At the ωB97M-V//ωB97X-D3(BJ) level, the gas-phase dissociative electron attachment e⁻ + ZnCl(OCH2CF3) → ZnCl⁻ + OCH2CF3 (remark: not checked against measurements) shows a thermochemical threshold E$_{th}$(0 K) of 1.56 eV.
According to r²SCAN-D4//ωB97X-D3(BJ), the gas-phase dissociative electron attachment e⁻ + C2F5I → CF3CFI + F⁻ (parent molecule: pentafluoroiodoethane) (remark: not checked against measurements) has a thermochemical threshold E$_{th}$(0 K) of 1.45 eV.
At the CCSD(T)//ωB97X-D3(BJ) level, the electron-induced loss of a singly charged hydrogen cation from gas-phase H$_2$S$_2$ leaving neutral HSS and 2 free electrons (parent molecule: disulfane) (remark: not checked against measurements) shows a thermochemical threshold E$_{th}$(0 K) of 16.70 eV.
According to PBE0-D3(BJ)//ωB97X-D3(BJ), the gas-phase dissociative ionization e⁻ + Si(O)MeCl → SiMeCl⁺ + O + 2 e⁻ (remark: not checked against measurements) has a thermochemical threshold E$_{th}$(0 K) of 14.42 eV.
According to r²SCAN-D4//ωB97X-D3(BJ), the gas-phase dissociative electron attachment e⁻ + SiMe(OSiH3) → Si(OSiH3)⁻ + CH3 (remark: not checked against measurements) has a thermochemical threshold E$_{th}$(0 K) of 1.97 eV.
At the CCSD(T)//ωB97X-D3(BJ) level, dissociative ionization of gaseous YH$_2$(NH$_2$) to YH$_2$⁺ + NH$_2$ + 2e⁻ by electron impact (remark: not checked against measurements) shows a thermochemical threshold E$_{th}$(0 K) of 10.61 eV.
According to B2GP-PLYP-D3(BJ)//ωB97X-D3(BJ), the gas-phase dipolar dissociation e⁻ + W(CO)$_3$(NH$_3$) → W(CO)$_2$(NH$_3$)⁻ + CO⁺ + e⁻ (remark: not checked against measurements) has a thermochemical threshold E$_{th}$(0 K) of 16.21 eV.
According to r²SCAN-D4//ωB97X-D3(BJ), the gas-phase ion-pair formation e⁻ + MoBr4 → MoBr3⁺ + Br⁻ + e⁻ (remark: not checked against measurements) has a thermochemical threshold E$_{th}$(0 K) of 8.23 eV.
According to PBE0-D3(BJ)//ωB97X-D3(BJ), the gas-phase dissociative electron attachment e⁻ + GeMe(OH) → Ge(OH)⁻ + CH3 (remark: not checked against measurements) has a thermochemical threshold E$_{th}$(0 K) of 2.06 eV.
At the B2GP-PLYP-D3(BJ)//ωB97X-D3(BJ) level, the gas-phase dissociative electron attachment e⁻ + Nb(NtBu)Br3 → Nb(NtBu)Br2 + Br⁻ (remark: not checked against measurements) shows a thermochemical threshold E$_{th}$(0 K) of 0.89 eV.
At the r²SCAN-D4//ωB97X-D3(BJ) level, the gas-phase dissociative electron attachment e⁻ + BCl(NEtMe) → BCl⁻ + NEtMe (remark: not checked against measurements) shows a thermochemical threshold E$_{th}$(0 K) of 3.63 eV.
At the ωB97M-V//ωB97X-D3(BJ) level, dissociative ionization of gaseous SnH$_2$(NH$_2$)$_2$ to SnH$_2$(NH$_2$)⁺ + NH$_2$ + 2e⁻ by electron impact (remark: not checked against measurements) shows a thermochemical threshold E$_{th}$(0 K) of 10.03 eV.
According to ωB97M-V//ωB97X-D3(BJ), gas-phase dissociative attachment (e + FeBr$_2$(CO)$_2$ → CO + FeBr$_2$(CO)⁻) (remark: not checked against measurements) has a thermochemical threshold E$_{th}$(0 K) of -1.94 eV.
At the r²SCAN-D4//ωB97X-D3(BJ) level, the gas-phase ion-pair formation e⁻ + SiCl2(NEtMe) → SiCl(NEtMe)⁺ + Cl⁻ + e⁻ (remark: not checked against measurements) shows a thermochemical threshold E$_{th}$(0 K) of 7.51 eV.
At the CCSD(T)//ωB97X-D3(BJ) level, the electron-induced dipolar dissociation of gaseous GeF$_2$Br into F⁻ and GeFBr⁺ (remark: not checked against measurements) shows a thermochemical threshold E$_{th}$(0 K) of 10.18 eV.
At the B2GP-PLYP-D3(BJ)//ωB97X-D3(BJ) level, the gas-phase ion-pair formation e⁻ + PtOBr → PtO⁺ + Br⁻ + e⁻ (remark: not checked against measurements; a ground state's spin is unsure) shows a thermochemical threshold E$_{th}$(0 K) of 9.50 eV.
At the PBE0-D3(BJ)//ωB97X-D3(BJ) level, the gas-phase dissociative ionization e⁻ + Al(NMe2) → Al⁺ + NMe2 + 2 e⁻ (remark: not checked against measurements) shows a thermochemical threshold E$_{th}$(0 K) of 9.68 eV.
According to CCSD(T)//ωB97X-D3(BJ), the gas-phase dissociative ionization e⁻ + BMe2(SiCl3) → BMe(SiCl3)⁺ + CH3 + 2 e⁻ (remark: not checked against measurements) has a thermochemical threshold E$_{th}$(0 K) of 11.31 eV.
According to r²SCAN-D4//ωB97X-D3(BJ), the gas-phase dissociative ionization e⁻ + TeF3 → TeF2 + F⁺ + 2 e⁻ (remark: not checked against measurements) has a thermochemical threshold E$_{th}$(0 K) of 21.05 eV.
According to ωB97M-V//ωB97X-D3(BJ), the electron-induced dipolar dissociation of gaseous Re(O)H into H⁻ and ReO⁺ (remark: not checked against measurements; a ground state's spin is unsure) has a thermochemical threshold E$_{th}$(0 K) of 11.11 eV.
At the PBE0-D3(BJ)//ωB97X-D3(BJ) level, the gas-phase dissociative ionization e⁻ + Si2H5Cl → Si2H5 + Cl⁺ + 2 e⁻ (parent molecule: chlorodisilane) (remark: not checked against measurements) shows a thermochemical threshold E$_{th}$(0 K) of 17.40 eV.
At the PBE0-D3(BJ)//ωB97X-D3(BJ) level, the gas-phase dissociative electron attachment e⁻ + GeMe3(OMe) → GeMe2(OMe)⁻ + CH3 (remark: not checked against measurements) shows a thermochemical threshold E$_{th}$(0 K) of 1.88 eV.
According to r²SCAN-D4//ωB97X-D3(BJ), the dipolar dissociation (DD) channel e⁻ + GaCl(NH$_2$)$_2$ → [NH$_2$]⁻ + [GaCl(NH$_2$)]⁺ + e⁻ (gas phase) (remark: not checked against measurements) has a thermochemical threshold E$_{th}$(0 K) of 10.57 eV.
According to ωB97M-V//ωB97X-D3(BJ), gas-phase dissociative attachment (e + SnF$_4$(NH$_3$) → NH$_3$ + SnF$_4$⁻) (remark: not checked against measurements) has a thermochemical threshold E$_{th}$(0 K) of -1.30 eV.